DFT (r2SCAN) gives a neutral oxygen interstitial (O_i) in tetragonal Y5InGa2 in I4/mcm (32 atoms/cell) a maximum change in position of a host atom of 0.152 angstrom.